Calculated properties

| compound | symmetry | method | result |
|---|---|---|---|
| CrAmO4 | I41/amd | r²SCAN+U | magnitude of the Cr spin magnetic moment with spin-orbit coupling 1.02 Bohr magnetons; magnitude of the Am spin magnetic moment with spin-orbit coupling 5.16 Bohr magnetons; total ms (with SOC) 6.83 μB per formula unit |
| YbMnSb2 | P4/nmm | r2SCAN meta-GGA | shear modulus of elasticity 33.1 GPa; Young's modulus 80.1 GPa; Poisson's ratio σ 0.21; mass per unit volume 7.90 g/cm3; bulk modulus −V(∂P/∂V) 44.4 GPa; universal anisotropy factor AU 0.26 |
| orthorhombic CePmS3 | Pnma, No. 62 | r2SCAN meta-GGA | V/N 23.9 A^3/atom |
| rhombohedral La2NO | R-3m, No. 166 | r2SCAN meta-GGA | average Bader charge of La 1.67 e; average Bader charge of O -1.48 e; average Bader charge of N -1.86 e |
| orthorhombic CrCm2SbO7 | Imma, No. 74 | r²SCAN+U | avg. Bader vol. (Cr) 8.2 Å³; mean atomic basin volume of curium from Bader analysis 16.6 Å³; avg. Bader vol. (Sb) 9.1 Å³; avg. Bader vol. (O) 12.8 Å³ |
| tetragonal BCePt3 | P4mm, No. 99 | r2SCAN meta-GGA | 5d-projected electron count per Ce site in the occupied bands 2.1; centroid of the occupied Ce 5d PDOS (EF = 0) -4.00 eV; 4f-projected electron count per Ce site in the occupied bands 1.2; centroid of the occupied Ce 4f PDOS (EF = 0) -0.66 eV; 5d-projected electron count per Pt site in the occupied bands 8.8; centroid of the occupied Pt 5d PDOS (EF = 0) -4.02 eV |
| orthorhombic Ca2Pt8Si | Amm2, No. 38 | r2SCAN meta-GGA | interband ε2 at 0.5 eV 99; interband ε2 at 0.75 eV 56; interband ε2 at 1 eV 41; interband ε2 at 1.25 eV 37; interband ε2 at 1.5 eV 31; interband ε2 at 2 eV 23 |
| orthorhombic Ga3MgSc2 | Fmmm, No. 69 | r2SCAN meta-GGA | absorption cross section per particle volume (C_abs/V) for a small sphere immersed in water, 400 to 700 nm 13 μm²/μm³; absorption cross section per particle volume (C_abs/V) for a small sphere immersed in water, 700 to 1350 nm 4.9 μm²/μm³ |
| monoclinic Ir2PtRh8 | C2/m, No. 12 | r2SCAN meta-GGA | real permittivity ε′ at 633 nm -36; imaginary part of the dielectric function at 633 nm 34 |
| trigonal Al2MgSrZn2 | P-3m1, No. 164 | r2SCAN meta-GGA | reflectivity (450 nm) 68 %; reflectivity (550 nm) 66 %; reflectivity (633 nm) 64 %; reflectivity (650 nm) 64 % |
| orthorhombic BLaRh3Sn | Cmcm, No. 63 | r2SCAN meta-GGA | L* value 75; a* 1; CIE b* 2; C* 3 |
| monoclinic FePdY4 | C2/c, No. 15 | r2SCAN meta-GGA | distance between the nearest yttrium and iron atoms 2.84 Å; distance between the nearest yttrium and palladium atoms 2.91 Å |
| Hf2ZrIrAg2Al3 | Amm2 | r2SCAN meta-GGA | ρλ along the worst axis 23.0 ×10⁻¹⁶ Ω m² |
| monoclinic Hf2NaTe4 | P2/m, No. 10 | r²SCAN+rVV10 | DOS at EF 0.35 per eV per atom |
| tetragonal AlScSi2 | I-4m2, No. 119 | r2SCAN meta-GGA | shear modulus of elasticity 56.0 GPa; Young's modulus 142 GPa; Poisson's ratio σ 0.27; mass per unit volume 3.38 g/cm3; bulk modulus −V(∂P/∂V) 99.8 GPa; universal anisotropy factor AU 0.93 |
| monoclinic CrS3Tl3 | P21/m, No. 11 | r²SCAN+rVV10 shifted to the HSE06 gap | long-wavelength refractive index 3.28; high-frequency relative permittivity 10.7; real refractive index (589 nm) 4.06; zero-frequency electronic birefringence Δn(0) 0.106; birefringence at 589 nm 0.293; photon energy hν at the 1 per micron onset of direct absorption 1.60 eV |
| monoclinic BiPd6Sr2 | C2/m, No. 12 | r2SCAN meta-GGA | L* value 77; a* 5; CIE b* 4; C* 6 |
| triclinic Br8Hg2K2Ni | P-1, No. 2 | r²SCAN+U+rVV10 shifted to the HSE06 gap | long-wavelength refractive index 1.98; high-frequency relative permittivity 3.92; real refractive index (589 nm) 2.06; zero-frequency electronic birefringence Δn(0) 0.274; birefringence at 589 nm 0.332; photon energy hν at the 1 per micron onset of direct absorption 2.97 eV |
| VMnAs | Pnma | r2SCAN meta-GGA | avg. Bader vol. (V) 11.5 Å³; avg. Bader vol. (Mn) 12.1 Å³; avg. Bader vol. (As) 20.3 Å³ |
| triclinic C6H12Li2O12S2 | P-1, No. 2 | HSE06 hybrid DFT | calculated band gap 4.30 eV |
| monoclinic Ca3P4U | P2/c, No. 13 | HSE06 hybrid DFT | calculated band gap 1.53 eV |
| KGeH2 | P1 | HSE06 hybrid DFT | calculated minimum direct band gap 2.60 eV; calculated band gap with SOC 2.55 eV |
| triclinic C14H15NO2 | P-1, No. 2 | r²SCAN+rVV10 | shear modulus of elasticity 5.0 GPa; Young's modulus 13.3 GPa; Poisson's ratio σ 0.33; mass per unit volume 1.42 g/cm3; bulk modulus −V(∂P/∂V) 12.3 GPa; universal anisotropy factor AU 6.7 |
| rhombohedral C16H12I2 | R-3m, No. 166 | r²SCAN+rVV10 | ΔEf 0.40 eV/atom |
| TiNbCAs | P63mc | r2SCAN meta-GGA | absolute value of eQV_zz/h at the arsenic nucleus 47.0 MHz; max. NQR freq. (As) 23.5 MHz |
| FeRh2O6 | P-31m | r²SCAN+U | interband ε2 at 0.5 eV 31; interband ε2 at 0.75 eV 19; interband ε2 at 1 eV 10; interband ε2 at 1.25 eV 5.2; interband ε2 at 1.5 eV 3.7; interband ε2 at 2 eV 6.7 |
| TiRuIrGa | F-43m | r2SCAN meta-GGA | bulk modulus B 249 GPa |
| tetragonal Ag2HgSe4Si | I-42m, No. 121 | r²SCAN + SOC | valence-band spin splitting Δv 1 meV; valence-band spin-splitting coefficient α 0.07 eV Å; spin-splitting energy ΔE (CB) 0.00 meV; conduction-band spin-splitting coefficient α 0.13 eV Å |
| orthorhombic Ru6Ti5Zn | Immm, No. 71 | r2SCAN meta-GGA | DOS at EF 0.49 per eV per atom |
| monoclinic Hf2Te4Ti | C2/m, No. 12 | r²SCAN+rVV10 | normalized volume derivative of the magnetic moment, (V/M)(dM/dV) 2.03; bulk modulus −V(∂P/∂V) 57.5 GPa |
| tetragonal AgIn3Y4 | P4/mmm, No. 123 | r2SCAN meta-GGA | bare conduction-electron plasma energy Ep 3.17 eV; minimum principal-axis bare plasma energy ħω_p,min 2.74 eV; lowest plasmon frequency 12.15 eV; Q_LSP (−ε′/ε″) at 633 nm 0.06; absorptance averaged over the solar spectrum in the opaque limit 43 %; VLT (10 nm film) 22 % |
| hexagonal CuGaMg3PdY3 | P-6, No. 174 | r2SCAN meta-GGA | L* value 84; a* -6; CIE b* 5; C* 8 |